Computed values

r2SCAN+rVV10 gives La dopant on the Hf site at the 180° (010) domain wall in orthorhombic Pca2_1 HfO₂ (Pbca-like wall, tetragonal mode reversed, polar layers in registry, charge state -1, defect at (0, 0, 0) in the nonpolar parent cell, one defect per 53 Å² of wall) a shortest bond of La (at its best place at the wall) of 2.23 Å, a Bader charge of La (at its best place at the wall) of 2.14 e, a shortest bond of La (in its preferred domain) of 2.22 Å and a Bader charge of La (in its preferred domain) of 2.14 e.
r2SCAN+rVV10 predicts that La substituting for Hf paired with an O vacancy at the 180° domain wall on (100) in polar orthorhombic (Pca2₁) Hf₀.₅Zr₀.₅O₂ (cation-ordered with planes alternating along c, tetragonal motif reversed, polar layers in registry, wall area per complex 51 Å², charge state +1, constituents at (0, 0, 0) and (0.25, -0.25, 0.25) in the nonpolar reference structure, 3-fold site on the O sublattice) (remark: the defect changes its form as the wall passes) has a shortest bond of La (at its best place at the wall) of 2.21 Å, a Bader charge of La (at its best place at the wall) of 2.14 e, a shortest bond of La (in its preferred domain) of 2.18 Å and a Bader charge of La (in its preferred domain) of 2.10 e.